Simulation summary

Si(111) terminated with one H per outermost Si atom, etch step H(g) → H (on the site's own Si), with the surface's Si-Si (the named bond) parted, which frees SiH2(OH)2 (the first reaction of H• near the Si-Si back bond of (*Si)SiH(OH)2), surface unit cell of 1.15 nm² by HSE06-D3(BJ)//r2SCAN+rVV10 (remark: this method missed its lab check on barriers; another bond may react more easily; its electronic state is in doubt; semilocal DFT tends to lower or remove radicals' barriers) -> activation energy of the reverse reaction 1.37 eV
α-cristobalite SiO2(101) with 4.9 single Si-OH groups per nm², reaction O-Hf(NEtMe)3* + HCOOH → O-Hf(NEtMe)2(O2CH)* + HNEtMe (co-reactant's ligand exchange; following O-H* + Hf(NEtMe)4 → O-Hf(NEtMe)3* + HNEtMe; the grafted Hf is bonded to one O and one OH of the surface), surface cell area 1.63 nm² by r2SCAN+rVV10 (remark: this method missed its lab check on barriers; a higher saddle may lie on the way; a lower path may exist; other bonds change too; the saddle may be that of another motion) -> reverse barrier from the adsorbed products 1.47 eV